compound	space group	method	surface energy [J/m2]
ordered Cd0.5Zn0.5Te0.5Se0.5 (11-20) surface	No. 160	r²SCAN+rVV10	0.45